DFT results

compound & symmetry & functional & result & lab value \\
\hline
NaNbO3 & P4mm & RS-DDH & calculated band gap 3.4 eV & NaNbO3 (Pbcm): band gap 3.28 eV (approximate) \\
monoclinic silver bismuth selenide Ag3BiSe4 & Pc & r2SCAN & density 6.259 g/cm³; mean distance to the nearest neighbour 2.590 Å; lattice constant a 7.462 Å; lattice constant b 8.735 Å; lattice constant c 7.380 Å; β of the conventional cell 110.6 ° & - \\